HSE06 ΔSCF on r²SCAN+rVV10 geometries gives a surface Zn atom (bonded to 3 O, and to N of the adsorbate; 1.4 Å below the adsorbate-free surface's top heavy atom; one of 2 alike) beside intact adsorbed N2H4 on (0001)-oriented wurtzite-phase ZnO, surface-hydroxylated to 5.6 bridging OH groups/nm² (surface coverage 0.92 nm⁻²) (remark: the slab has an unscreened polarization field; the slab's own field lowers the top's lines by roughly 0.2 eV against the substrate's; a bond of the surface opens) a Zn 2p3/2 chemical shift referenced to the substrate's own Zn 2p3/2 line of 0.46 eV.